{"formula": "bare (111) surface of cubic bixbyite In2O3", "case": "surface O atom (bonded to 3 In, and to B of the adsorbate; 0.2 Å above the adsorbate-free surface's top heavy atom) beside reacted BCl3 (split into BCl2 (on O) and Cl (on In)), θ = 0.56 nm⁻²", "xc": "r2SCAN+rVV10", "remark": "other products may be lower", "minimum bond distance r_min(O–In) [Å]": 2.34, "maximum O–In bond length [Å]": 2.38, "oxygen–boron bond distance to the adsorbate [Å]": 1.35}